Computed values

Q: What does HSE06 give for interstitial H near the interface of amorphous Al2O3 on β-Ga2O3(-201) (1.1 Å into the amorphous Al2O3 from interface 2, bonded to 1 O at charge +1, bonded to 1 Ga at charge -1) (remark: one site in one model; shallow levels aren't counted)?
A: The stable charge with the Fermi level at the VBM of β-Ga2O3 is 1 e and the stable charge with the Fermi level at the CBM of β-Ga2O3 is -1 e.